DFT results

formula & space group & theory & result \\
\hline
CuHf2LaN4 & Cmcm, #63 & r2SCAN shifted to the HSE06 gap & static index of refraction (electronic only) 3.09; electronic part of the relative permittivity (ε_el) 9.55; real part of the complex refractive index at 589 nm 3.22; birefringence in the long-wavelength limit 0.134; birefringence at 589 nm 0.361; absorption threshold for vertical transitions at α = 1 μm⁻¹ 1.11 eV \\
perovskite manganese metastannate & Pnma, #62 & r2SCAN+U shifted to the HSE06 gap & static index of refraction (electronic only) 2.01; electronic part of the relative permittivity (ε_el) 4.05; real part of the complex refractive index at 589 nm 2.06; birefringence in the long-wavelength limit 0.010; birefringence at 589 nm 0.008; absorption threshold for vertical transitions at α = 1 μm⁻¹ 3.10 eV \\
BaGe3S9Sr2 & P-1, #2 & r2SCAN+rVV10 shifted to the HSE06 gap & static index of refraction (electronic only) 2.22; electronic part of the relative permittivity (ε_el) 4.95; real part of the complex refractive index at 589 nm 2.32; birefringence in the long-wavelength limit 0.042; birefringence at 589 nm 0.052; Abbe's number 17 \\
Br6CsPuRb & P-31c, #163 & r2SCAN+rVV10 shifted to the HSE06 gap & static index of refraction (electronic only) 1.74; electronic part of the relative permittivity (ε_el) 3.02; real part of the complex refractive index at 589 nm 1.82; birefringence in the long-wavelength limit 0.042; birefringence at 589 nm 0.068; absorption threshold for vertical transitions at α = 1 μm⁻¹ 2.51 eV \\
BaCuBr3 & P21/c & r2SCAN+rVV10 shifted to the HSE06 gap & static index of refraction (electronic only) 1.91; electronic part of the relative permittivity (ε_el) 3.65; real part of the complex refractive index at 589 nm 1.95; birefringence in the long-wavelength limit 0.036; birefringence at 589 nm 0.040; Abbe's number 30 \\
C4H15N5O5S & P-1, #2 & r2SCAN+rVV10 shifted to the HSE06 gap & static index of refraction (electronic only) 1.60; electronic part of the relative permittivity (ε_el) 2.57; real part of the complex refractive index at 589 nm 1.62; birefringence in the long-wavelength limit 0.123; birefringence at 589 nm 0.134; Abbe's number 49 \\
Cs3HO8Se2 & C2/m, #12 & r2SCAN shifted to the HSE06 gap & static index of refraction (electronic only) 1.63; electronic part of the relative permittivity (ε_el) 2.64; real part of the complex refractive index at 589 nm 1.64; birefringence in the long-wavelength limit 0.048; birefringence at 589 nm 0.050; Abbe's number 59 \\
BiLi3S3 & R-3, #148 & r2SCAN shifted to the HSE06 gap & static index of refraction (electronic only) 2.54; electronic part of the relative permittivity (ε_el) 6.44; real part of the complex refractive index at 589 nm 2.76; birefringence in the long-wavelength limit 0.047; birefringence at 589 nm 0.048; Abbe's number 8.8 \\
O5Sc2Sr3Te & P4/mmm, #123 & r2SCAN shifted to the HSE06 gap & static index of refraction (electronic only) 2.14; electronic part of the relative permittivity (ε_el) 4.59; real part of the complex refractive index at 589 nm 2.22; birefringence in the long-wavelength limit 0.022; birefringence at 589 nm 0.025; Abbe's number 19 \\
Na6PbBr8 & Fm-3m & r2SCAN+rVV10 shifted to the HSE06 gap & static index of refraction (electronic only) 1.82; electronic part of the relative permittivity (ε_el) 3.32; real part of the complex refractive index at 589 nm 1.87; Abbe's number 24; absorption threshold for vertical transitions at α = 1 μm⁻¹ 4.73 eV; calculated blueshift of the absorption onset from the bandgap 0.20 eV \\
Mn2FeWO6 & P1 & r2SCAN+U shifted to the HSE06 gap & static index of refraction (electronic only) 2.32; electronic part of the relative permittivity (ε_el) 5.38; real part of the complex refractive index at 589 nm 2.55; birefringence in the long-wavelength limit 0.089; birefringence at 589 nm 0.212; absorption threshold for vertical transitions at α = 1 μm⁻¹ 2.30 eV \\
Cs2I6MgSr & Fm-3m, #225 & r2SCAN+rVV10 shifted to the HSE06 gap & static index of refraction (electronic only) 1.89; electronic part of the relative permittivity (ε_el) 3.56; real part of the complex refractive index at 589 nm 1.94; Abbe's number 23; absorption threshold for vertical transitions at α = 1 μm⁻¹ 4.42 eV; calculated blueshift of the absorption onset from the bandgap 0.41 eV \\